Simulation summary

formula; space group; theory; net magnetization [μB per atom]
tetragonal Zr2VGa2; P4/mbm; r²SCAN; 0.00